Calculated properties

When S substituting for Ge in zinc-blende SiGe [F-43m] (1 in 27) is calculated with r2SCAN (remark: doubtful), the substitution energy is 1.46 eV.
We ran TM on Si_Al (site 1 of 3) in Al6CuPt [Pmmm] (1 out of 24) and found that its substitution energy is 0.15 eV.
When In substituting for Al in rhombohedral LaAlO3 [R-3c] (1 in 8) is calculated with r2SCAN+D3(BJ), the substitution energy is 5.30 eV.
We ran r2SCAN on W_In in InNb3 [Pm-3n] (1 out of 8) and found that its substitution energy is -0.40 eV.